{"formula": "amorphous HfO2/amorphous Al2O3 heterostructure", "case": "Hf atom (bonded to 8 O at 2.06 to 2.54 Å; 2.7 Å from the defect's centre; 3.0 Å into the amorphous HfO2 from the interface) at interstitial H (charge +1; 1.9 Å into the amorphous HfO2 from the interface) in a stack", "xc": "HSE06 ΔSCF", "remark": "atoms' shifts narrowly missed their lab check; one small model of the interface; includes a wider rearrangement of the stack; the frozen core made Hf's shifts 21% too large in test molecules", "XPS binding-energy shift of Hf 4f from the same atom's defect-free value [eV]": 0.46}
{"formula": "amorphous HfO2/amorphous InGaZn4O7 heterostructure", "case": "Hf atom (bonded to 6 O at 2.01 to 2.24 Å; 2.5 Å from the defect's centre; 4.3 Å into the amorphous HfO2 from the interface) at an O vacancy (charge +2; 3.1 Å into the amorphous HfO2 from the interface) in a stack", "xc": "HSE06 ΔSCF", "remark": "atoms' shifts narrowly missed their lab check; one small model of the interface; includes a wider rearrangement of the stack; the frozen core made Hf's shifts 21% too large in test molecules", "core-level shift (CLS) of Hf 4f from its mean binding energy inside the pristine (defect-free) amorphous HfO2 [eV]": 0.52}
{"formula": "m-HfO2(001) on a-SiO2", "case": "Hf atom (bonded to 5 O at 2.07 to 2.31 Å and 1 Hf at 3.16 Å; 1.8 Å from the defect's centre; 1.6 Å into the monoclinic HfO2 from the interface) at an O vacancy (charge -1; spin moment 1 μB; 0.8 Å into the monoclinic HfO2 from the interface) in a stack", "xc": "r²SCAN ΔSCF on HSE06 geometries", "remark": "atoms' shifts narrowly missed their lab check; one small model of the interface; the mean of any spin-split line; the frozen core made Hf's shifts 21% too large in test molecules", "Hf 4f core-level shift relative to the mean binding energy inside the defect-free monoclinic HfO2 [eV]": -1.82}
{"formula": "a-HfO2 on monolayer WSe2", "case": "Hf atom (bonded to 6 O at 1.96 to 2.23 Å; 4.9 Å from the defect's centre; 2.9 Å into the amorphous HfO2 from the interface) at interstitial H (charge +1; 1.7 Å into the amorphous HfO2 from the interface) in a stack", "xc": "HSE06 ΔSCF on HSE06+D3(BJ) geometries", "remark": "atoms' shifts narrowly missed their lab check; one small model of the interface; includes a wider rearrangement of the stack; the frozen core made Hf's shifts 21% too large in test molecules", "core-level shift (CLS) of Hf 4f from its mean binding energy inside the pristine (defect-free) amorphous HfO2 [eV]": 0.25}
{"formula": "monoclinic HfO2(001) between TaC(001) electrodes", "case": "Hf atom (bonded to 4 O at 2.02 to 2.18 Å and 1 C at 2.34 Å; 1.8 Å from the defect's centre; 2.4 Å into the monoclinic HfO2(001) from the electrode's outer plane) at an O vacancy (2.1 Å into the monoclinic HfO2(001) from the electrode's outer plane) in a stack", "xc": "r²SCAN ΔSCF", "remark": "atoms' shifts narrowly missed their lab check; one small model of the interface; the stack has a lower, rebuilt form; atoms move off their sites; without the defect, a final state screened by an electron from the metal, up to 1 eV under the poorly screened one; a final state screened by an electron from the metal, up to 1 eV under the poorly screened one; the frozen core made Hf's shifts 21% too large in test molecules", "XPS binding-energy shift of Hf 4f from the same atom's defect-free value [eV]": -0.30}
{"formula": "monoclinic HfO2", "case": "S at the O position (S_{O}), charge +4, on the O site with 3 Hf at 2.04 to 2.14 Å, atom: Hf with 6 O at 2.02 to 2.26 Å and 1 S at 2.51 Å, 2.4 Å from the defect", "xc": "HSE06 ΔSCF on r²SCAN geometries", "remark": "such values missed their lab check, which had only other elements; metastable, as the same atoms form a lower defect; the frozen core may make Hf's shifts 10 to 20% too large", "Hf 4f binding energy shift with respect to the pristine bulk [eV]": 0.77}
{"formula": "amorphous SiO2 with an orthorhombic Hf0.5Zr0.5O2(100) overlayer", "case": "Hf atom (bonded to 6 O at 2.02 to 2.16 Å; 2.4 Å from the defect's centre; 3.9 Å into the orthorhombic Hf0.5Zr0.5O2 from the interface) at an O vacancy (charge +2; 4.5 Å into the orthorhombic Hf0.5Zr0.5O2 from the interface) in a stack", "xc": "PBEsol ΔSCF on HSE06 geometries", "remark": "atoms' shifts narrowly missed their lab check; one small model of the interface; the alloy is an ordered stand-in; includes a wider rearrangement of the stack; the frozen core made Hf's shifts 21% too large in test molecules", "Hf 4f core-level shift from the average line within undefected orthorhombic-phase Hf0.5Zr0.5O2 [eV]": 0.27, "initial-state term of the Hf 4f binding-energy shift relative to the average line in the orthorhombic Hf0.5Zr0.5O2 without the defect [eV]": 0.27, "final-state contribution to the Hf 4f core-level shift relative to the average line inside defect-free orthorhombic Hf0.5Zr0.5O2 [eV]": 0.00}